Computed values

melt-quenched amorphous Te0.34Sb0.33Se0.33
functional: r2SCAN with HSE06's shift
remark: a learned potential made the glass; this method failed a lab check: Tauc gap, between like materials
calculated band gap energy by the Tauc method: 0.786 eV

melt-quenched amorphous Si0.77Ta0.23Ox
functional: r2SCAN meta-GGA
remark: a learned potential made the glass
per-atom formation energy: -2.916 eV atom⁻¹

melt-quenched amorphous Te0.58Sb0.24As0.18
functional: r2SCAN+rVV10
remark: a learned potential made the glass
density: 5.705 g/cc
Young's modulus of elasticity: 20.4 GPa
mean coordination number ⟨r⟩: 2.64
average bond distance: 2.807 Å
energy of formation ΔE_f: 0.0496 eV atom⁻¹

melt-quenched amorphous Ta0.55Al0.25La0.13Si0.07O2.08
functional: r2SCAN+rVV10
remark: a learned potential made the glass
density: 6.424 g/cc
Young's modulus of elasticity: 96.6 GPa
mean cation coordination number: 5.47
average bond distance: 2.018 Å
energy of formation ΔE_f: -3.17 eV atom⁻¹

melt-quenched amorphous Al0.57Mg0.33Lu0.1O1.33
functional: r2SCAN meta-GGA
remark: a learned potential made the glass
static k value: 10.0

melt-quenched amorphous Ta0.27Te0.73O2.13
functional: r2SCAN with HSE06's shift
remark: a learned potential made the glass
calculated band gap energy by the Tauc method: 3.77 eV
refractive index (633 nm): 2.172

melt-quenched amorphous Te0.76As0.24
functional: r2SCAN+rVV10
remark: a learned potential made the glass
Young's modulus of elasticity: 17.8 GPa
mean coordination number ⟨r⟩: 2.40
average bond distance: 2.736 Å
energy of formation ΔE_f: 0.122 eV atom⁻¹

amorphous B49Si39Al12 oxynitride with 32% N
functional: r2SCAN+rVV10
remark: a learned potential made the glass
density: 2.240 g/cc
Young's modulus of elasticity: 79.5 GPa
mean cation coordination number: 3.50
average bond distance: 1.576 Å
energy of formation ΔE_f: -2.14 eV atom⁻¹